compound & system & theory & remark & ground-state partial charge on Ru from Bader analysis [e] & Bader charge on Ru in the core-hole state, including the charge of the hole [e] \\
\hline
clean (110) surface of RuAl & surface Ru atom (bonded to 6 Al and 4 Ru, and to S of the adsorbate; 0.1 Å above the adsorbate-free surface's top heavy atom; one of 2 alike) beside intact adsorbed MeSH, areal coverage of 1.00 per square nanometer & r2SCAN on r2SCAN+rVV10 geometries & at best metastable, as a reacted form is lower & -1.53 & -1.41 \\